Simulation summary

tetragonal Fe2B in I4/mcm, (211) surface by DFT (r2SCAN) => adsorption energy of O by r2SCAN -0.739 eV
Nb2AlC MAX phase in P6_3/mmc, #194, (10-10) surface plane by DFT (r2SCAN) => adsorption energy of O by r2SCAN -2.427 eV
Zr2AlSi2 in Immm, (121) surface, slab: large by DFT (r2SCAN) => adsorption energy of O by r2SCAN -1.521 eV
SrCu2Sb2 in P4/nmm, (100) surface, slab: large by DFT (r2SCAN) => adsorption energy of O by r2SCAN -0.38 eV